DFT results

Within optB88-vdW//rev-vdW-DF2, the reaction CH3CHOH* → CH3CHO* + H* on Mo(110) (remark: not checked against measurements) is found to have a Δ_rE for separately adsorbed species of -1.25 eV.
Within rev-vdW-DF2, the reaction CHCHO* → C2H2* + O* on Ru(0001) (remark: not checked against measurements) is found to have a Δ_rE for separately adsorbed species of -1.12 eV.